DFT results

Calculations on the gas-phase dissociation NbHEt4⁺ (rearranged) → NbEt4 + H⁺ with ωB97M-V//ωB97X-D3(BJ) (remark: not checked against measurements) yield a dissociation energy at 0 K of 10.01 eV.
With ωB97M-V//ωB97X-D3(BJ), we obtain for the gas-phase dissociation YCl2(NMe2)⁺ → YCl(NMe2) + Cl⁺ (remark: not checked against measurements) a dissociation energy at 0 K of 10.57 eV.
Calculations on the gas-phase dissociation AlMe(NMe2)2⁺ → AlMe(NMe2) + NMe2⁺ (rearranged) with ωB97M-V//ωB97X-D3(BJ) (remark: not checked against measurements) yield a dissociation energy at 0 K of 2.23 eV.
Calculations on the gas-phase dissociation CoCp(CO)(CNMe)⁻ → Co(CO)(CNMe)⁻ + Cp (CNMe: methyl isocyanide) with ωB97M-V//ωB97X-D3(BJ) (remark: not checked against measurements; the double hybrid and the other functionals disagree; spin-contaminated; a ground state's spin is unsure) yield a dissociation energy at 0 K of 2.86 eV.
With ωB97M-V//ωB97X-D3(BJ), we obtain for the gas-phase dissociation Cr(CO)4(PF3)⁺ → Cr(CO)4 + PF3⁺ (remark: not checked against measurements; far from the other functionals; a ground state's spin is unsure) a dissociation energy at 0 K of 5.34 eV.
With ωB97M-V//ωB97X-D3(BJ), we obtain for the gas-phase dissociation Se(NHMe)(NEtMe)⁻ (in loosely held pieces) → Se(NHMe)⁻ + NEtMe (remark: not checked against measurements; the ion is at best metastable) a dissociation energy at 0 K of 0.34 eV.